Simulation summary

crystal  symmetry  case  functional  result
tetragonal TiNi<sub>4</sub>Cu<sub>3</sub>  I4/mmm, no. 139  (100) surface, 5.5 Å film  r2SCAN  γ<sub>surf</sub> 2.21 J/m2
monoclinic Sr<sub>2</sub>UCu<sub>2</sub>S<sub>5</sub>  C2/m, no. 12  (010) surface, 5.9 Å film  PBEsol  maximum site-projected spin moment 2.131 μB